WC run on RhPt (space group R-3m) finished: electronic density of states near the Fermi level (within about 0.4 eV) = 1.551 states/eV per atom
DFT-PBE run on TiVSi₄ (space group Amm2, #38) finished: lattice parameter a = 3.568 Å, unit-cell edge length b = 3.485 Å, c-axis lattice parameter = 13.23 Å, crystallographic density Dx = 4.261 g/cm3, ⟨dNN⟩ = 2.484 Å, closest atom–atom distance = 2.397 Å
DFT-PBEsol run on RhPtAl₂ (space group P4/mmm, #123), neutral antisite aluminum on the platinum sublattice, under -2.25% of biaxial strain in the (001) plane, 32-atom cell finished: average displacement of first-nearest-neighbor atoms away from the defect site = 0.065 Å, displacement d_max of the most displaced host atom = 0.201 Å
PBE0@PBE run on ordered ZnS₀.₅Se₀.₅ (space group R3m, #160), (112̄0) face, 3.9 Å film finished: electron affinity χ = 2.64 eV
PBE+D3(BJ) run on NbMoSe3Te (space group P3m1) finished: electronic density of states near the Fermi level (within about 0.4 eV) = 0.474 states/eV per atom
PET-OMat-S+D3(BJ) (machine-learned potential) run on MoSeTe (space group Pnma, #62) (remark: without LO-TO splitting) finished: top zone-centre optical mode = 322 cm-1
DFT-PBEsol run on zincblende magnesium selenide (space group F4̄3m, #216), (110) face, 6.3 Å film finished: ⟨dNN⟩ = 2.518 Å, extent of the slab's atomic coordinates along the surface normal = 4.452 Å, closest atom–atom distance = 2.497 Å
DFT (r2SCAN) run on CdHgZnTe₃ (space group Imm2, #44), (010) face, 6.7 Å film finished: ionization energy = 5.27 eV
DFT (LDA) run on CaInAl₂As (space group P3m1, #156), zinc at the aluminum position (4-fold site), 1 in 12 finished: electronic density of states near the Fermi level (within about 0.4 eV) = 0.366 states/eV per atom
r2SCAN+D3(BJ) run on antimony(III) sulfide (Sb₂S₃) (space group C2/m, #12), bismuth at the sulfur position (3-fold site), 1 in 18 finished: ΔE_sub = 1.60 eV
GLLB-SC run on aluminum orthoniobate (AlNbO₄) (space group Cmmm, #65), (010) face, 12.9 Å film finished: calculated Eg^dir = 3.717 eV
DFT (LDA) run on dititanium nitride (Ti₂N) (space group I4₁/amd, #141), (001) face, 8.7 Å film finished: vacuum work function = 3.83 eV